Calculated properties

Within harmonic transition-state theory on rev-vdW-DF2, *POF<sub>3</sub> → *PF<sub>3</sub> + *O over Ir(111) (remark: this method missed its lab check on barriers) is found to have a log10 k<sub>fwd</sub> (s⁻¹) at 200 °C of 12.7, a log10 k<sub>fwd</sub> (s⁻¹) at 300 °C of 12.8, a log10 k<sub>fwd</sub> (s⁻¹) at 400 °C of 12.8, a log10(k<sub>rev</sub>/s⁻¹) at 300 °C, per site at unit coverages of 5.7 and a log₁₀ of the surface reaction probability per collision from the gas phase at 300 °C of -0.9.
Within harmonic transition-state theory on RPBE//rev-vdW-DF2, the reaction BC* → B* + C* on Ni/Si-terminated NiSi(111) is found to have a log10 k<sub>fwd</sub> (s⁻¹) at 200 °C of 0.7, a log10 k<sub>fwd</sub> (s⁻¹) at 300 °C of 2.9 and a log10 k<sub>fwd</sub> (s⁻¹) at 400 °C of 4.4.
the step in which adsorbed Mo(C<sub>2</sub>H<sub>5</sub>)Br<sub>3</sub> and adsorbed H react to give adsorbed MoBr<sub>3</sub> and adsorbed C<sub>2</sub>H<sub>6</sub> on Mo(110) was studied in harmonic transition-state theory on optB88-vdW//rev-vdW-DF2 (remark: the same calculation in rev-vdW-DF2 missed its lab check on barriers; a reactant or product has no intact minimum; further bonds break past the saddle), where its log₁₀(k<sub>1</sub>/s⁻¹), forward step, per site with θ = 1 for each adsorbed reactant, T = 200 °C equals 2.0, its log₁₀(k<sub>1</sub>/s⁻¹), forward step, per site with θ = 1 for each adsorbed reactant, T = 300 °C equals 4.0 and its log₁₀(k<sub>1</sub>/s⁻¹), forward step, per site with θ = 1 for each adsorbed reactant, T = 400 °C equals 5.4.
Within harmonic transition-state theory on RPBE//rev-vdW-DF2, the reaction Ru(MeCp)2* + O* → Ru(MeCp)* + cyclo[C(CH3)(O)CHCHCHCH]* on Ru(0001) (remark: only an estimate, as no saddle converged) is found to have a log₁₀(k<sub>1</sub>/s⁻¹), forward step, per site with θ = 1 for each adsorbed reactant, T = 200 °C of 6.9, a log₁₀(k<sub>1</sub>/s⁻¹), forward step, per site with θ = 1 for each adsorbed reactant, T = 300 °C of 8.0, a log₁₀(k<sub>1</sub>/s⁻¹), forward step, per site with θ = 1 for each adsorbed reactant, T = 400 °C of 8.7 and a log10(k<sub>rev</sub>/s⁻¹) at 300 °C, per site at unit coverages of 4.3.
Al–Cl bond cleavage (Al(N(CH<sub>3</sub>)<sub>2</sub>)2Cl* → Al(N(CH<sub>3</sub>)<sub>2</sub>)2* + Cl*) on the Al/Rh termination of RhAl(110) was studied in harmonic transition-state theory on r2SCAN+rVV10//rev-vdW-DF2 (remark: the same calculation in rev-vdW-DF2 missed its lab check on barriers), where its log10 k<sub>fwd</sub> (s⁻¹) at 200 °C equals 9.0, its log10 k<sub>fwd</sub> (s⁻¹) at 300 °C equals 9.9, its log10 k<sub>fwd</sub> (s⁻¹) at 400 °C equals 10.5, its log10(k<sub>rev</sub>/s⁻¹) at 300 °C, per site at unit coverages equals 10.3 and its log₁₀ of the surface reaction probability per collision from the gas phase at 300 °C equals 0.0.
the step in which adsorbed CH<sub>3</sub>CH<sub>2</sub>OH and adsorbed Cl react to give adsorbed CH<sub>3</sub>CH<sub>2</sub>O and adsorbed HCl on Rh(111) was studied in harmonic transition-state theory on optB88-vdW//rev-vdW-DF2 (remark: the same calculation in rev-vdW-DF2 missed its lab check on barriers; a lower path, on which other bonds change too, may exist), where its log₁₀(k<sub>1</sub>/s⁻¹), forward step, per site with θ = 1 for each adsorbed reactant, T = 200 °C equals -1.6, its log₁₀(k<sub>1</sub>/s⁻¹), forward step, per site with θ = 1 for each adsorbed reactant, T = 300 °C equals 1.2, its log₁₀(k<sub>1</sub>/s⁻¹), forward step, per site with θ = 1 for each adsorbed reactant, T = 400 °C equals 3.1 and its log10(k<sub>rev</sub>/s⁻¹) at 300 °C, per site at unit coverages equals 9.8.
the decomposition of adsorbed MoO<sub>2</sub>Cl<sub>2</sub> to adsorbed MoO<sub>2</sub>Cl and adsorbed Cl on the silicon-terminated (10-11) face of hexagonal MoSi<sub>2</sub> was studied in harmonic transition-state theory on optB88-vdW//rev-vdW-DF2 (remark: the same calculation in rev-vdW-DF2 missed its lab check on barriers), where its log10 k<sub>fwd</sub> (s⁻¹) at 200 °C equals 10.6, its log10 k<sub>fwd</sub> (s⁻¹) at 300 °C equals 10.9, its log10 k<sub>fwd</sub> (s⁻¹) at 400 °C equals 11.1, its log10(k<sub>rev</sub>/s⁻¹) at 300 °C, per site at unit coverages equals 6.4 and its log₁₀ of the surface reaction probability per collision from the gas phase at 300 °C equals 0.0.
the reaction Ni(CH2CHCH2)(Cp)* → Ni(Cp)* + CH2CHCH2* on Ni-terminated δ-Ni2Si(100) (axes b < a < c) was studied in harmonic transition-state theory on r2SCAN+rVV10//rev-vdW-DF2 (remark: the same calculation in rev-vdW-DF2 missed its lab check on barriers; the saddle is mainly another motion than the bond's breaking), where its log10 k<sub>fwd</sub> (s⁻¹) at 200 °C equals 10.6, its log10 k<sub>fwd</sub> (s⁻¹) at 300 °C equals 11.0, its log10 k<sub>fwd</sub> (s⁻¹) at 400 °C equals 11.3, its log10(k<sub>rev</sub>/s⁻¹) at 300 °C, per site at unit coverages equals 7.3 and its log₁₀ of the surface reaction probability per collision from the gas phase at 300 °C equals 0.0.
the reaction Mo(N(CH3)2)2(NH2)* + H* → Mo(N(CH3)2)(NH2)* + HN(CH3)2* on Mo/N-terminated β-Mo2N(001) was studied in harmonic transition-state theory on r2SCAN+rVV10//rev-vdW-DF2 (remark: the same calculation in rev-vdW-DF2 missed its lab check on barriers; the saddle is only one stage's, and another may be higher; DFT didn't follow the whole path), where its log₁₀(k<sub>1</sub>/s⁻¹), forward step, per site with θ = 1 for each adsorbed reactant, T = 200 °C equals -5.0, its log₁₀(k<sub>1</sub>/s⁻¹), forward step, per site with θ = 1 for each adsorbed reactant, T = 300 °C equals -1.8, its log₁₀(k<sub>1</sub>/s⁻¹), forward step, per site with θ = 1 for each adsorbed reactant, T = 400 °C equals 0.4 and its log10(k<sub>rev</sub>/s⁻¹) at 300 °C, per site at unit coverages equals -0.1.
the step in which adsorbed CH<sub>3</sub>N(CH<sub>3</sub>)CH<sub>2</sub>C(CH<sub>3</sub>)(O)O and adsorbed O react to give adsorbed CH<sub>3</sub>N(CH<sub>3</sub>)CHC(CH<sub>3</sub>)(O)O and adsorbed OH on Cu(111) was studied in harmonic transition-state theory on RPBE//rev-vdW-DF2, where its log₁₀(k<sub>1</sub>/s⁻¹), forward step, per site with θ = 1 for each adsorbed reactant, T = 200 °C equals 7.5, its log₁₀(k<sub>1</sub>/s⁻¹), forward step, per site with θ = 1 for each adsorbed reactant, T = 300 °C equals 8.8, its log₁₀(k<sub>1</sub>/s⁻¹), forward step, per site with θ = 1 for each adsorbed reactant, T = 400 °C equals 9.6 and its log10(k<sub>rev</sub>/s⁻¹) at 300 °C, per site at unit coverages equals 6.6.